Calculated properties

According to r²SCAN, orthorhombic cerium ruthenium boride Ce2Ru5B4 (space group Fmmm, No. 69) (no spin) has a G of 78.3 GPa and a Young modulus of 208 GPa.
According to r²SCAN, tetragonal intermetallic Zr2Tl (space group I4/mcm, No. 140) has a G of 45 GPa and a Young modulus of 118 GPa.